Simulation summary

According to HSE, the (10-10) surface of LiCl [P63mc] (13.6 Å film) has a computed smallest direct gap of 7.060 eV. Experimentally, bulk LiCl (NaCl structure, Fm-3m) has a band gap of 9.5 eV (approximate value).